Task: estimate the r²SCAN result for the (100) face of Ca3Pd7As4 (calcium palladium arsenide) (C2/m).
Answer: work function 4.0 eV